1. α-cristobalite SiO2(101) with 4.9 single silanols per nm², C atom (in C6H18ClSb2Si2; bonded to 3 H and Si; one of 6 alike) of the adsorbed product of the step O-SbCl2* + Sb(SiMe3)3 → O-SbCl(Sb(SiMe3)2)* + SiMe3Cl (earlier: SbCl3 binds at O-H and loses Cl as HCl), coverage 0.61 per nm²: HSE06 ΔSCF on r2SCAN+rVV10 geometries (remark: not checked against measurements; the product may have lower forms; less sure, as electrons probably drifted into a level that the hole pulls down) core-level C 1s binding-energy shift (relative to C bonded to 3 H and Si in gaseous Sb(SiMe3)3) 0.01 eV
2. Ru(dmpd)2 adsorbed on Ru(10-15) precovered with 5.9 NH per nm², 1.69 nm² cell, dmpd: 2,4-dimethylpentadienyl: rev-vdW-DF2 (remark: this method missed its lab check on clean surfaces; the layer rearranges into a higher form than its reference, and a lower one may exist; an adsorbed state may be short-lived; the search may have missed a lower arrangement of the layer) change in adsorption energy relative to the clean surface (positive = weaker binding) 2.94 eV
3. initially bare monoclinic WO3(001), after adsorbing 2.8 HBr per nm², reaction HBr(g) → HBr(surface, split or whole), 1.08 nm² cell: rev-vdW-DF2//r2SCAN+rVV10 (remark: not checked against measurements) mean reaction energy between zero coverage and this coverage -0.81 eV, mean reaction energy between 1.8 nm⁻² and this coverage -0.82 eV
4. As at the Si site with added H near the interface of a HfO2/SiO2 bilayer on Si0.75Ge0.25(001) strained to match Si, depth 3.1 Å in Si0.75Ge0.25 from interface 1, upper Si0.75Ge0.25(001)/SiO2 interface: hybrid DFT (HSE06) (remark: one site in one model; shallow levels aren't counted; the passivant doesn't stay bonded at the defect) thermodynamically stable charge state for all Fermi levels in the Si0.75Ge0.25 gap 0.00 e
5. HfZrO4 (space group Pc), C on O's site next to interstitial H, on the O site with 1 Hf + 2 Zr neighbours at a mean 2.11 Å, net spin 0 μB at charge +3 and 1 μB at charge +2, in a metastable form at charge +2: DD-r2SCAN (remark: it has rearranged away from the named sites; one charge is never the lowest (negative U)) triple donor level (2+/3+) above Ev 3.34 eV, triple donor level (2+/3+) below Ec 2.99 eV
6. β-gallium(III) oxide, calcium at the gallium position neighboring chlorine at the oxygen position, charge +2, spin 1, on the Ga site with 4 O at a mean 1.84 Å and the O site with 3 Ga at a mean 1.91 Å, about C1 symmetry: PBEsol on HSE06 geometries N↑ − N↓ summed over all Ca atoms 0.01 electrons, N↑ − N↓ summed over all Cl atoms 0.01 electrons, N↑ − N↓ summed over all Ga atoms -0.03 electrons, N↑ − N↓ summed over all O atoms 2.00 electrons
7. amorphous GaZnO_x (Ga/Zn = 1/2), Zn atom (bonded to 4 O; 3.32 Å from the defect) at an O vacancy (charge +2; the missing O was bonded to 1 Ga and 3 Zn; nearest metals Zn at 2.3 Å, Zn at 2.8 Å, Zn at 3.3 Å, Zn at 3.3 Å and Zn at 3.6 Å): DFT (r2SCAN) (remark: not checked against measurements; a learned potential made the glass; includes a lasting rearrangement of the glass; without the cell's charged background, about 0.2 eV higher per unit of positive charge; with the core hole its sign may differ) ΔEB(Zn 1s, initial state) with respect to the pristine-film Zn average 0.17 eV, initial-state ΔBE(Zn 1s) vs. the same atom without the defect 0.34 eV
8. Zn at the bcc W Σ5 (210)[001] symmetric tilt GB, solute concentration at the boundary of 1 atom/0.90 nm²: DFT (PBEsol) (remark: only its sign in r2SCAN was checked against measurements; the fracture surfaces are metastable) free-surface minus interface segregation energy per solute atom (Rice-Wang, negative = embrittling), with the most stable site on either fracture surface -1.33 eV